Task: estimate the DD-r²SCAN + one-dimensional multiphonon theory with HSE06 coupling result for sulfur replacing oxygen (S_O) in baddeleyite-type HfO₂ (on the O site with 3 Hf neighbours at a mean 2.08 Å, net spin 0 μB at charge 0 and 1 μB at charge -1) (remark: from an extrapolated curve; near or past the s-wave limit, so it only shows fast capture; such values missed their lab check badly, and real capture can be far faster).
Answer: direct MPE electron capture cross section at 300 K (initial charge 0) 7.8e-14 cm²

Task: estimate the HISS + one-dimensional multiphonon theory with HSE06 coupling result for a complex of nitrogen replacing carbon and the hydrogen interstitial (N_C–Hᵢ) in 4H-SiC (on the quasi-cubic site of C, net spin 1 μB at charge +1 and 0 μB at charge 0) (remark: one charge is never the lowest (negative U); other routes probably dominate; such values missed their lab check badly, and real capture can be far faster).
Answer: direct MPE electron capture cross section at 300 K (initial charge +1) 2.5e-21 cm²